Calculated properties

Compound  System  Functional  Remark  Result
Hf(NEtMe)4 adsorbed on fluorinated bixbyite In2O3(111), with 3.4 bridging F per nm²  coverage 0.56 per nm², intact  r2SCAN+rVV10  a bond of the surface opens  shortest interfacial N-In bond, adsorbate N to substrate In 2.35 Å; shortest interfacial Hf-F bond, adsorbate Hf to substrate F 2.05 Å; maximum adsorption-induced Hf–N bond length change 0.216 Å; maximum adsorption-induced C–N bond length change 0.046 Å; maximum adsorption-induced C–H bond length change 0.012 Å
SiH2(NEt2)2 adsorbed on bare In0.5Ga0.5As(110)  coverage 0.51 per nm², intact  r2SCAN+rVV10  the alloy is an ordered stand-in  shortest interfacial N-In bond, adsorbate N to substrate In 2.44 Å; maximum adsorption-induced Si–N bond length change 0.080 Å; maximum adsorption-induced C–N bond length change 0.031 Å; maximum adsorption-induced Si–H bond length change -0.014 Å
SiMe2(NMe2)2 adsorbed on bare InP(110)  0.68 intact molecules per nm²  r2SCAN+rVV10  -  shortest interfacial N-In bond, adsorbate N to substrate In 2.38 Å; maximum adsorption-induced Si–N bond length change 0.103 Å; maximum adsorption-induced C–N bond length change 0.036 Å; maximum adsorption-induced Si–C bond length change -0.015 Å
NH<sub>2</sub> on clean InAs(110)  0.64 intact molecules per nm²  r2SCAN+rVV10  -  shortest interfacial N-In bond, adsorbate N to substrate In 2.28 Å; maximum adsorption-induced N–H bond length change -0.007 Å